| crystal | space group | system | method | defect formation enthalpy ΔH_f [eV] |
|---|---|---|---|---|
| Nb2Ru | P-3m1 | neutral V_Nb center (next to 3 Nb and 5 Ru), 54-site supercell, μ_Ru at the Ru-rich limit | r2SCAN+SOC | 2.77 |
| PdSe6Cl2 | P21/c | neutral Cl-on-Pd antisite, 36-atom cell, from the pure elements | rVV10 | 1.50 |